{"formula": "In-Ga-Zn oxide (amorphous, 2:2:1 metal atomic ratio)", "case": "In atom (bonded to 5 O; to 6 O without the defect; 3.06 Å from the defect) at interstitial H (charge +1; as a hydroxyl; nearest metals Ga at 2.4 Å, Ga at 2.4 Å, In at 2.9 Å, In at 3.1 Å and Ga at 3.1 Å)", "xc": "r2SCAN", "remark": "not checked against measurements; a learned potential made the glass; without the cell's charged background, about 0.2 eV higher per unit of positive charge; with the core hole its sign may differ", "In 1s binding energy shift in the initial-state approximation, relative to the In mean in the pristine film [eV]": -0.17, "initial-state indium 1s core-electron binding energy minus that of the same atom without the defect [eV]": 0.12}
{"formula": "gaseous CHBr", "case": "name: bromomethylene", "xc": "ωB97M-V//ωB97X-D3(BJ)", "remark": "not checked against measurements; a ground state's spin is unsure", "E(neutral) − E(anion) with both at the neutral equilibrium geometry [eV]": 1.13, "adiabatic electron affinity [eV]": 1.42}
{"formula": "HF(ads) on dehydrated amorphous SiO2, 1.4 free OH per 100 Å², strained Si exposed", "case": "molecular adsorbate, areal density 0.69 nm⁻²", "xc": "CCSD(T)-corrected RPA+rSE//r2SCAN+rVV10", "remark": "not checked against measurements; one small patch, and a learned potential made the glass; the surface is metastable, as it has a lower form", "E_ads (negative for stable adsorption) [eV]": -0.60}
{"formula": "a-HfO2 with OH coverage of 6.7 nm⁻²", "case": "surface Hf atom (bonded to 6 O, and to O of the adsorbate; 3.2 Å below the adsorbate-free surface's top heavy atom) beside intact adsorbed EtCOOH, θ = 0.84 nm⁻²", "xc": "r2SCAN ΔSCF on r2SCAN+rVV10 geometries", "remark": "its lab check passed, but had no case like this; one small patch, and a learned potential made the glass; its calibration, in a metal, may not carry over; less sure for a transition metal in a compound", "Hf 4f7/2 binding energy (referenced to the vacuum level of the adsorbate-free surface, calibrated to one measured line) [eV]": 20.91}
{"formula": "CH3NH* → CH3N* + H* on Co/Si-terminated CoSi2(110)", "xc": "r2SCAN+rVV10//rev-vdW-DF2", "remark": "not checked against measurements", "ΔE of reaction with adsorbates at infinite separation [eV]": 0.04}
{"formula": "gas-phase ion-pair formation e⁻ + Mo(CNMe) → Mo⁺ + CNMe⁻ (as loosely held pieces) + e⁻", "case": "CNMe: methyl isocyanide", "xc": "PBE0-D3(BJ)//ωB97X-D3(BJ)", "remark": "not checked against measurements; a ground state's spin is unsure", "thermochemical onset at 0 K [eV]": 8.31}
{"formula": "Mo(110) with 21.5 × 10¹⁴ F atoms/cm² adsorbed onto its 0.5 ML (2×1) phase of threefold-hollow O", "case": "reaction HF(g) → F(surface) + 1/2 H2(g), 1.12 nm² slab cell", "xc": "r2SCAN+rVV10", "remark": "this method missed its lab check; a rebuilt layer, which a real surface needn't reach", "mean energy change of the reaction on going from zero to this coverage [eV]": -0.78}
{"formula": "WCl5 on a clean germanium (100) surface, p(2×2) reconstruction with asymmetric (buckled) dimers", "case": "molecular adsorbate, areal density 0.78 nm⁻²", "xc": "RPBE-D3//r2SCAN+rVV10", "remark": "the same calculation in r2SCAN+rVV10 missed its lab check; the gap nearly closes, so it's sensitive to the cell and method", "E_ads (negative for stable adsorption) [eV]": -1.89}
{"formula": "4H-SiC", "case": "F-F pair (F_C–F_i), 4H polytype, charge +1, spin 1/2, on the quasi-cubic site of C, about C1 symmetry, nucleus: Si with 4 C at 1.89 to 1.91 Å, 3.26 Å from the atom with the most spin", "xc": "HSE06", "remark": "probably depends on the cell's size; the isotropic part lacks core polarization", "isotropic HFCC of ²⁹Si [MHz]": -131, "²⁹Si anisotropic hyperfine parameter b (with A∥ = a + 2b) [MHz]": -0.48}
{"formula": "SiGe (F-43m) at a substitutional Sb doping level of 8.7×10²⁰ cm⁻³ (Ge-site dopant fraction x = 3.7%)", "case": "ordered alloy, periodically repeated neutral dopants, lattice constants fixed at the undoped r2SCAN values, no SOC", "xc": "HSE06 on r2SCAN geometries", "remark": "not checked against measurements", "undoped-host L-valley offset E_L − E_c [eV]": 0.430, "change with doping in the height of the L valley above the conduction band edge [eV]": 0.032}
{"formula": "low-density amorphous structure of InGaZnO4 at 4.75 grams per cubic centimetre", "case": "Zn atom (bonded to 4 O; 3.92 Å from the defect) at interstitial H (charge +1; as a hydroxyl; nearest metals Ga at 2.4 Å, In at 2.7 Å, Zn at 2.9 Å, In at 2.9 Å and Zn at 3.2 Å)", "xc": "HSE06 on r2SCAN geometries", "remark": "such values missed their lab check; a learned potential made the glass", "⁶⁷Zn quadrupole coupling C_Q (eQV_zz/h) [MHz]": 43.2}
{"formula": "Hf2Al", "sg": "I4/mcm, no. 140", "case": "r2SCAN-optimized geometry", "xc": "PBEsol + Boltzmann transport with a constant relaxation time", "remark": "the same calculation in r2SCAN missed its lab check on Hall coefficients for a constant mean free path; so anisotropic that a polycrystal's value can lie far from the mean", "weak-field ordinary Hall coefficient at 295 K with the magnetic field along the a axis [×10⁻¹⁰ m³/C]": 1.55, "low-field ordinary Hall coefficient R_H at 295 K for B ∥ c [×10⁻¹⁰ m³/C]": 6.02, "direction-averaged ordinary low-field Hall coefficient R_H at 295 K (negative for electrons) [×10⁻¹⁰ m³/C]": 3.04}
{"formula": "polar Pca2_1 Hf0.5Zr0.5O2(001) slab between two RuAl(110) electrodes held at the same potential", "case": "8 cation planes thick, ordered alloy, CsCl-type RuAl strained to fit the film, abrupt single-domain model, polarization counted from cubic fluorite, polarized from bottom to top, with one O vacancy in the outermost layer at the bottom interface, one per 79 Å², neutral cell", "xc": "PBEsol with a finer k-mesh on r2SCAN+rVV10 geometries", "remark": "not checked against measurements", "uncorrected vacancy formation energy referenced to O2 at 0 K [eV]": 3.61}
{"formula": "vacancy-compensated Ca-doped Pca2₁ Hf0.25Zr0.75O2, Ca on 3.12% of cation sites and vacancies on 1.56% of O sites", "case": "fully relaxed, one Zr24Hf7CaO63 special quasirandom structure (SQS), single-domain, x_1 along the long axis and x_3 along P, with P referenced to fluorite", "xc": "PBEsol", "remark": "not checked against measurements", "elastic modulus C11 [GPa]": 357, "elastic modulus C22 [GPa]": 366, "elastic modulus C33 [GPa]": 364, "elastic modulus C23 [GPa]": 125, "elastic modulus C13 [GPa]": 115, "elastic modulus C12 [GPa]": 144}
{"formula": "gaseous OsF3", "case": "name: osmium trifluoride", "xc": "ωB97M-V//ωB97X-D3(BJ)", "remark": "not checked against measurements; includes a large, rough spin-orbit shift; not a one-electron transition, so may not be a spectrum's first strong band", "anion VDE [eV]": 2.99}
{"formula": "gaseous Si2Cl6", "case": "name: hexachlorodisilane (HCDS)", "xc": "ωB97M-V//ωB97X-D3(BJ)", "IE_v [eV]": 10.61, "AIE [eV]": 9.82}
{"formula": "Si-I", "case": "substitutional Y impurity (Y_Si), charge state +1, off-center Y, free-carrier scattering neglected, defect concentration 1×10²⁰ cm⁻³", "xc": "HSE06 (partly with r2SCAN force constants) + T-matrix and Boltzmann transport", "remark": "the same calculation in r2SCAN missed its lab check on dopants that give free carriers; rough, as its electronic state depends on the k-points", "phonon thermal conductivity at 300 K with the defect's mass mismatch but unchanged force constants [W/m-K]": 96.1, "phonon thermal conductivity at 300 K with defect-induced force-constant changes but no mass difference [W/m-K]": 70.0}
{"formula": "gas-phase ion-pair formation e⁻ + Mg(vinyl)Cl → Mg(vinyl)⁺ + Cl⁻ + e⁻", "xc": "B2GP-PLYP-D3(BJ)//ωB97X-D3(BJ)", "remark": "not checked against measurements", "thermochemical onset at 0 K [eV]": 7.99}
{"formula": "H2 adsorbed on bare C54-TiSi2(001)", "case": "coverage 0.64 per nm², intact", "xc": "rev-vdW-DF2", "remark": "the thin slab distorts; the surface is metastable, as it has a lower form", "shortest H_ads–Ti_surf bond distance [Å]": 2.04}
{"formula": "free-standing ZrO2 slab (parent phase: monoclinic P21/c, orientation: (011), cation layers: 8)", "case": "pristine surface, (1×2) cell", "xc": "one-shot HSE06 on r2SCAN+rVV10 orbitals and geometries", "remark": "this method missed its lab check; the k-mesh can miss a band edge", "ionisation energy from the bulk band edge (mean of both faces) [eV]": 7.02}
{"formula": "2L PtSe2 (antiparallel, AbC CbA)", "case": "vertical pressure P_z = 1 GPa, site labels in bottom-up order, uppercase anions", "xc": "HSE06-D3(BJ) on r2SCAN+rVV10 geometries", "remark": "not checked against measurements; sensitive to the layer spacing, which this method didn't relax", "enthalpy difference ΔH with respect to the AbC AcB stacking order [meV per unit cell]": 276.39}
{"formula": "(110) face of alpha-PdCl2", "case": "reaction Pd* + PMe3(g) → Pd(PMe3)* at a top Pd atom (originally bonded to 4 Cl), 1.55 nm² slab cell", "xc": "HSE06-D3(BJ)//r2SCAN+rVV10", "remark": "not checked against measurements", "reaction energy of the ligand's uptake [eV]": -1.46}
{"formula": "reaction SiCH3* + H* → CH4* + Si* on Si-terminated tetragonal MoSi2(112) precovered with 14.5 O per nm²", "case": "slab cell with a surface area of 1.24 nm²", "xc": "harmonic transition-state theory on RPBE//rev-vdW-DF2", "remark": "the surface itself rearranges; the layer rearranges into a higher form than its reference, and a lower one may exist; the layer has a lower arrangement that the search missed; may include a further rebuilding of the surface; the products may have a lower form, or attract", "log10(k_rev/s⁻¹) at 300 °C, per site at unit coverages": 2.0}
{"formula": "interstitial O2 molecule in a-InGaZnO of composition In:Ga:Zn = 2:3:1", "case": "void-adjacent site where it sits as triplet O2 in charge state 0, neither O bonded to a metal, E_F at the CBM, relative to O2 gas", "xc": "r2SCAN", "remark": "a learned potential made the glass; not checked against measurements, and a related check on crystals missed; without dispersion; one site in one model", "defect formation energy E^f[X^q] for q = 0 [eV]": -0.09, "defect formation energy E^f[X^q] for q = -1 [eV]": -0.27, "defect formation energy E^f[X^q] for q = -2 [eV]": -0.47}
{"formula": "Ta4N3", "sg": "I4/mmm, no. 139", "case": "Ni_i migration, chemically ordered alloy", "xc": "RPBE on r2SCAN geometries", "remark": "not checked against measurements; a lower path may be missing", "migration energy in the (001) plane [eV]": 3.95, "upper limit on the migration energy for diffusion in all three dimensions [eV]": 4.04, "highest saddle-point energy along the Ni diffusion path relative to bulk Ni [eV]": 6.29}
{"formula": "gaseous Nb(SH)⁻", "case": "quartet, anion of: (sulfanyl)niobium", "xc": "r2SCAN-D4//ωB97X-D3(BJ)", "remark": "a ground state's spin is unsure", "ΔE_elec(sextet − quartet) [eV]": -0.22}
{"formula": "corundum (Al2O3)", "case": "In at the Al position (In_Al), using elemental reference phases for the atomic chemical potentials", "xc": "HSE06", "remark": "not checked against measurements", "E_form (E_F at midgap) [eV]": 5.17, "stable charge state q at midgap E_F [e]": 0.00, "formation energy in the 0 charge state with the Fermi level at the valence band maximum [eV]": 5.17, "formation energy in the -2 charge state with the Fermi level at the valence band maximum [eV]": 20.00}
{"formula": "bare Ru(0001)", "case": "surface Ru atom (bonded to 9 Ru, and to S of the adsorbate; level with the adsorbate-free surface's top heavy atom) beside intact adsorbed thiophene, coverage 0.99 per nm²", "xc": "PBEsol ΔSCF on r2SCAN+rVV10 geometries", "remark": "its lab check passed, but had no case like this; at best metastable, as a reacted form is lower", "Ru 3d5/2 binding energy (referenced to the Fermi level, calibrated to one measured line) [eV]": 279.73, "binding energy offset of the ruthenium 3d5/2 photoemission peak from the substrate's own peak [eV]": -0.27}
{"formula": "gas-phase dissociative electron attachment e⁻ + AlH2(NHMe) → AlH2 + NHMe⁻", "xc": "PBE0-D3(BJ)//ωB97X-D3(BJ)", "remark": "not checked against measurements", "thermochemical onset at 0 K [eV]": 3.84}
{"formula": "decomposition of adsorbed Hf(HBr)(NH)Br2 to adsorbed Hf(NH)Br2 and adsorbed HBr on Hf/N-terminated HfN(100)", "xc": "harmonic transition-state theory on optB88-vdW//rev-vdW-DF2", "remark": "the same calculation in rev-vdW-DF2 missed its lab check on barriers; freeing the products takes more than this barrier; a reactant or product has no intact minimum; further bonds break past the saddle", "log10 of the forward rate constant in s⁻¹ at 200 °C": 11.4, "log10 of the forward rate constant in s⁻¹ at 300 °C": 11.6, "log10 of the forward rate constant in s⁻¹ at 400 °C": 11.7}
{"formula": "gas-phase adduct of W(CO)5 with SiH2Cl2 preceding oxidative addition to form WH(SiHCl2)(CO)5", "case": "singlet state", "xc": "ωB97X-D3(BJ)", "Si-H internuclear distance for the bond broken in going from reactants to products [Å]": 1.47, "MBO(Si–H) for the bond broken during the reaction": 0.95, "W–Si distance (bond formed in the reaction) [Å]": 3.70, "W-Si Mayer bond order (bond formed by the reaction)": 0.00, "W–H distance (bond formed in the reaction) [Å]": 3.75, "W-H Mayer bond order (bond formed by the reaction)": 0.00}
{"formula": "CH_S substitutional complex in monolayer 1T-HfS2 without substrate", "xc": "dielectric-dependent range-separated hybrid r2SCAN", "remark": "the defect holds the carrier little better than the perfect sheet does; such values missed their lab check", "(2+/+) thermodynamic transition level above the valence band edge [eV]": -0.16, "(2+/+) thermodynamic transition level below the conduction band edge [eV]": 3.22, "vacuum-aligned ε(+2/+1) [eV]": -7.66}